Computed values

## hafnium zirconium oxide (HfZrO4) in Pc, H–Al complex (H_{i}–Al_{Hf}), polar orthorhombic phase, alternating Hf and Zr (001) layers, charge state -2, C1 symmetry
HSE06 at r2SCAN's lattice results
bond length r(H–Zr) at the defect centre (96-site cell, one-point Brillouin-zone sampling): 1.980 angstrom